Simulation summary

With r2SCAN+U, we obtain for PdMoO4 (space group C2/c) a bulk elastic modulus of 20 GPa. With r2SCAN+U, of the electrons alone, at long wavelengths, we obtain for Ra3Mo2O9 (space group Cm) a double refraction of 0.120 and a real part of the refractive index of 2.077. Calculations on MoB6O12 (space group R-3) with r2SCAN+rVV10 yield a calculated VBM–CBM gap of 3.09 eV. Calculations on MgIr2O6 (space group P42/mnm) with DFT-r2SCAN yield a mean atomic volume of 10.5 Å³ per atom. With DFT-r2SCAN, we obtain for chalcopyrite copper indium sulfide(101) a surface energy γ of 0.53 J/m². Calculations on Ni3Ga(221) (space group Pm-3m) with DFT-r2SCAN yield a surface energy γ of 2.07 J/m². Calculations on EuNi2As2(112) (space group P4/nmm) with DFT-r2SCAN yield an E_vac − EF of 3.92 eV. Calculations on ordered Mg0.25Cd0.75S (space group Cmcm) with DFT-HSE06 yield a calculated min. direct gap of 2.83 eV and a calculated band gap with SOC of 2.81 eV. Calculations on Ti8O15(103) (space group P-1) with DFT-r2SCAN yield a r2SCAN molecular adsorption energy of CH4 of -0.29 eV. Calculations on Li3GaGeSe5 (space group Pna21) with DFT-r2SCAN yield a magnetic moment of 0.00 μ_B/atom. With DFT-r2SCAN, we obtain for Ni2Ir5Au2 (space group P-3m1) an enthalpy of formation of 0.06 eV per atom. With r2SCAN+rVV10, we obtain for Sr7Zn5Si5 (space group P-6m2) a magnetic moment of 0.00 μ_B/atom. Calculations on the (201) surface of PtTlPb (space group P4/nmm) with r2SCAN+rVV10 yield an E_vac − EF of 4.03 eV. Calculations on a neutral In vacancy in ordered In0.5Al0.5As (space group R3m) with DFT-r2SCAN yield a change in total cell magnetization due to one vacancy of 0.94 μ_B. With DFT-r2SCAN, we obtain for CoNi2(0001) (space group P63/mmc) a surface energy γ of 1.97 J/m². Calculations on ThHf2S6 (space group P-31m) with r2SCAN+rVV10 yield a shear modulus of 20 GPa and a tensile modulus of 51 GPa.